## L12 Fe3Ge (111) surface, 4.2 Å slab
DFT-PBE results
work function: 4.66 eV

## BaFe2S3 (110) surface (space group Cmcm), 19.8 Å slab
DFT (LDA) results
remark: doubtful
work function: 3.31 eV

## TiSi, (100) film, about 11 Å thick, with Hf for the outermost Ti
DFT-r2SCAN results
work function: 3.48 eV

## CoNi2Si6 (001) surface (space group Immm), 17.0 Å slab
DFT (LDA) results
work function: 4.90 eV

## FeS (space group P4/nmm), 2D slab, layer count 2
PBE+D3(BJ) results
remark: doubtful
work function: 4.81 eV

## NiAs-type VP (10-10) surface (space group P63/mmc), 10.7 Å slab
DFT-PBEsol results
work function: 4.80 eV

## α-AuSe, 2D slab, number of layers: 1
PBE+D3(BJ) results
work function: 4.92 eV

## Ta2WMo2 (space group Cm), (010) surface, 9.1 Å film
RPBE results
work function: 4.15 eV